Computed values

amorphous InGaZnO₄ quenched at 3 K/ps, O atom (neighbours Ga at 1.90 Å (which has 4 O), In at 2.20 Å (7 O), In at 2.21 Å (6 O), In at 2.57 Å (6 O); 3.27 Å from the defect) at an O vacancy (charge 0; the missing O was bonded to 2 Ga and 1 Zn; nearest metals Ga at 1.4 Å, Zn at 1.4 Å, Ga at 2.1 Å, Zn at 3.5 Å and Zn at 3.6 Å), 1 eV broadening, energy scale calibrated to ZnO's measured peak
functional: r²SCAN with half a core hole
remark: not checked against measurements; a learned potential made the glass
maximum cross-section σ_max of the 1st of 2 O K-edge absorption peaks: 1.10 Mb
σ_peak (O K-edge, 2nd of 2 peaks): 1.26 Mb